According to HSE06+D3(BJ), an interstitial O atom close to the interface of amorphous HfO2 with single-layer MoS2 (0.1 Å into the monolayer MoS2 from interface 1, bonded to 1 S at charge 0, bonded to 1 H + 1 Hf at charge -2) (remark: one site in one model; the defect moves or rebonds away from this site; this method missed its lab check) has a transition level above valence band of monolayer MoS2 (0/-2) of 1.56 eV, a transition level below conduction band of monolayer MoS2 (0/-2) of 0.56 eV, a transition level above valence band of amorphous HfO2 (0/-2) of 2.38 eV and a transition level below conduction band of amorphous HfO2 (0/-2) of 3.18 eV.
According to LC-ωPBE-D3(BJ)/SMD//B3LYP-D4, Mo–O bond cleavage in MoO2(OH)-OMoO2OH (a cluster model of MoO3) by F⁻ in aqueous solution (4 further explicit waters, etchant at 1 mol/L, a path on which the metal first binds the new group) (remark: this method missed its lab check; the change with temperature is unreliable; the metal has fewer neighbors than in many solids, so may react far more easily than its film; the metal may hold too few waters; ωB97M-V's barriers on metals are below measured ones; forms with a further bridge, which can be much lower, were left out) has a log10 of the Eyring rate per bond in s⁻¹ (80 °C, 1 mol/L of etchant) of 6.9.
At the r2SCAN + T-matrix and Boltzmann transport level, bromine at the carbon position (Br_C) in 3C-SiC (charge +1, no free-carrier scattering, 1e20 defects/cm³) (remark: this method missed its lab check on dopants that give free carriers; may not be converged in the phonon mesh) shows a lattice thermal conductivity at 300 K (with only the defect's mass change) of 229 W/(m K).
According to DFT-PBEsol, a single Zn adatom on Ru(0001), with a quarter layer of O in hcp hollows (2×2) (unreacted with the surface) (remark: the same calculation in r2SCAN+rVV10 missed its lab check) has a binding energy against the free atom (positive if bound) of 1.43 eV.